Task: estimate the DFT (r2SCAN) result for CuZn (Pm$\bar{3}$m, no. 221) (in tension along [111], other stresses relaxed) (remark: past the first instability in r2SCAN).
Answer: minimum acoustic wave modulus ρv_min² (5% strain in tension) -2.6 GPa, minimum acoustic wave modulus ρv_min² (10% strain in tension) -4.8 GPa and minimum acoustic wave modulus ρv_min² (15% strain in tension) -9.1 GPa